DFT results

Q: What does N12 give for Sr2Pd (Fm-3m, cubic)?
A: The calculated E_g is 0.00 eV.

Task: estimate the B3LYP result for Ca2SnGeS4 (P2/m, monoclinic).
Answer: calculated E_g 2.38 eV